formula	symmetry	system	functional	remark	highest zone-center phonon [cm-1]	lab value
cubic TaInF$_{6}$	Fm$\bar{3}$m	-	DFT (PBEsol)	without LO-TO splitting	678	-
rhombohedral AlYLa$_{2}$O$_{6}$	R$\bar{3}$	-	DFT (PBEsol)	without LO-TO splitting	680	-
rhombohedral Sn$_{2}$Pb$_{3}$S$_{2}$Se$_{3}$	R3m	-1.5% biaxial strain in the (11-20) plane, other dimensions held	SevenNet-0 (machine-learned potential)	without LO-TO splitting	202	-
trigonal Cd$_{2}$BaO$_{3}$	P$\bar{3}$m1	-	optPBE-vdW	without LO-TO splitting	422	-
tetragonal AuPtBaGe$_{2}$	I$\bar{4}$m2	-	PET-OMAD-S (machine-learned potential)	without LO-TO splitting	187	-
cubic Al$_{3}$Mn$_{5}$	Im$\bar{3}$m	-	HSE06 hybrid DFT	without LO-TO splitting	308	-
L10 PtV	-	-1% biaxial strain in the (001) plane	r2SCAN meta-GGA	without LO-TO splitting	234	-
M'-TaYO$_{4}$	-	-	PET-MAD-S 1.6 (machine-learned potential)	without LO-TO splitting	800	highest zone-centre phonon 818 cm⁻¹ (M' (modified monoclinic), powder, Raman-active modes only, Raman spectroscopy)
monoclinic HgZn$_{2}$CdSeTe$_{3}$	Cm	+2% biaxial strain in the (001) plane	PET-OMAD-S+D3(BJ) (machine-learned potential)	without LO-TO splitting	197	-
monoclinic K$_{2}$TeSOF$_{4}$	Cm	-	r2SCAN meta-GGA	without LO-TO splitting	811	-
monoclinic NiRhHg$_{3}$Mg	C2/m	at 8 GPa	MACE-MPA-0 (machine-learned potential)	without LO-TO splitting	326	-
tetragonal Ti$_{2}$BiNaO$_{6}$	P4mm	-	r2SCAN meta-GGA	without LO-TO splitting	800	-